Calculated properties

Within TASK, C18H8N4Te2 (No. 12) (at 1 GPa) is found to have a density of states within about 0.4 eV of the Fermi energy of 0.118 states/eV per atom. Pb6GeSi5 (No. 156) (on the lattice of Sn6GeSi5) was studied in GGA-PBEsol, where its density of states within about 0.4 eV of the Fermi energy equals 0.257 states/eV per atom. Within r2SCAN+rVV10, Sn4Zn4Te3Se5 (Cmm2) (Cmm2 order with 42% unlike pairs) is found to have a density of states within about 0.4 eV of the Fermi energy of 0.109 states/eV per atom. Within PBEsol+SOC, Sn9Si2C (No. 156) is found to have a density of states within about 0.4 eV of the Fermi energy of 0.222 states/eV per atom. Within OFR2, TaNb2WC4 (No. 160) (R3m order with 20% unlike pairs) is found to have a density of states within about 0.4 eV of the Fermi energy of 0.376 states/eV per atom. Within GGA-PBEsol, Cd6Se5Te (No. 164) is found to have a density of states within about 0.4 eV of the Fermi energy of 0.242 states/eV per atom. Pd3Zn8 (C2/m) was studied in GGA-PBEsol, where its density of states within about 0.4 eV of the Fermi energy equals 0.258 states/eV per atom. BAlPSb (No. 25) was studied in HSE06, where its density of states within about 0.4 eV of the Fermi energy equals 0.212 states/eV per atom. Within LDA, Sn3TiS4Se4 (P2/m) is found to have a density of states within about 0.4 eV of the Fermi energy of 0.206 states/eV per atom. Within SOGGA, Mn3NbHg8 (No. 156) (at 10 GPa) is found to have a density of states within about 0.4 eV of the Fermi energy of 0.546 states/eV per atom, a spin polarization ratio near the Fermi energy of -22.93 % and a largest single-site spin moment (m_max) of 4.007 μB. Within r2SCAN+rVV10, ScMnGe (No. 62) (remark: not the ground state) is found to have a density of states within about 0.4 eV of the Fermi energy of 0.626 states/eV per atom, a spin polarization ratio near the Fermi energy of -33.80 % and a largest single-site spin moment (m_max) of 3.832 μB. Within v2-sregTM, SnGe5 (No. 11) is found to have a density of states within about 0.4 eV of the Fermi energy of 0.053 states/eV per atom. Ag10AlCd (C2/m) (-2.25% biaxial strain in the (010) plane, other dimensions held) was studied in r²SCAN, where its density of states within about 0.4 eV of the Fermi energy equals 0.258 states/eV per atom, its strain energy per atom equals 13.71 meV/atom and its direction-averaged in-plane stress σip (positive for tension) equals -5.981 GPa. Cu6SiO8 (No. 225) (at 6 GPa) was studied in rMS-RPBEl, where its density of states within about 0.4 eV of the Fermi energy equals 0.425 states/eV per atom. Within LAK, AlInBi4Se8 (No. 10) is found to have a density of states within about 0.4 eV of the Fermi energy of 0.350 states/eV per atom. Sn5SSe5Te4 (P3m1) (-2% biaxial strain in the (0001) plane) was studied in LDA, where its density of states within about 0.4 eV of the Fermi energy equals 0.318 states/eV per atom.